DFT results

At the r2SCAN level, tetragonal PbPd2La2 (P4/mbm, tetragonal) shows a calculated density of 9.16 g/cm^3, an E_hull (compound itself excluded from the hull) of -40 meV per atom, an atomisation energy per atom of 4.68 eV/atom and a density of states at the Fermi level of 0.54 per eV per atom.

At the HSE06 level, monoclinic ReMnSm2O6 (P2_1/c, monoclinic) shows an E_form of -2.64 eV/atom.